{"formula": "Ga₂GeSe", "sg": "I-42d", "xc": "DFT (PBEsol)", "volume [Å³/atom]": 23.9}